Calculated properties

compound & symmetry & system & method & Np Mössbauer shift δ (w.r.t. NpAl$_{2}$) [mm/s] \\
\hline
Na$_{3}$NpSn$_{2}$Te$_{6}$ & C2/m & 237Np Mössbauer spectroscopy & r2SCAN+rVV10 & 3 \\
Rb$_{3}$LiNp$_{2}$S$_{6}$ & C2/m & 237Np Mössbauer spectroscopy & r2SCAN+rVV10 & -4 \\
Na$_{4}$MnNp$_{3}$Se$_{8}$ & R-3m & 237Np Mössbauer spectroscopy & r2SCAN+rVV10 & 13 \\
Na$_{3}$Y$_{3}$NpSe$_{8}$ & R-3m & 237Np Mössbauer spectroscopy & r2SCAN+rVV10 & -2 \\